DFT results

DFT-r2SCAN predicts that Ba3ScSn2O9 [P-3m1] has a bulk modulus of 146 GPa.

DFT-r2SCAN gives BaSrAg2 [Amm2] a states at the Fermi level per eV per atom of its element (Ba 5d) of 0.97, a states at the Fermi level per eV per atom of its element (Sr 4d) of 0.72 and a states at the Fermi level per eV per atom of its element (Ag 4d) of 0.027.

DFT-r2SCAN gives Cs₂UB₂O₇ [C2/c, No. 15] a mean Bader basin volume (Cs) of 35.9 Å³, a mean Bader basin volume (U) of 14.7 Å³, a mean Bader basin volume (B) of 1.8 Å³ and a mean Bader basin volume (O) of 17.2 Å³.

r2SCAN+rVV10 gives C₁₄H₂₀MnN₂O₁₀ [P-1, No. 2] a mean electron effective mass of 3.40 electron masses.

r2SCAN+U predicts that PbNiPuO₆ [P-31c, No. 163] has a mean Bader basin volume (Pb) of 14.2 Å³, a mean Bader basin volume (Ni) of 8.5 Å³, a mean Bader basin volume (Pu) of 13.6 Å³ and a mean Bader basin volume (O) of 12.8 Å³.

r2SCAN shifted to the HSE06 gap predicts that ScMo₂O₇F [P2/c, No. 13] has a refractive index at long wavelengths of 2.14, an electronic permittivity of 4.56, a refractive index at 589 nm of 2.21, a birefringence at long wavelengths of 0.038, a birefringence at 589 nm of 0.051 and a Abbe number of 22.

DFT-r2SCAN gives Sc₄GaC₂S [P-6m2, No. 187] a permittivity at 633 nm (ε1) of 5.2 and a permittivity at 633 nm (ε2) of 11.

DFT-r2SCAN gives Y6Cu5 [Immm] a states at the Fermi level per eV per atom of its element (Y 4d) of 0.88 and a states at the Fermi level per eV per atom of its element (Cu 3d) of 0.11.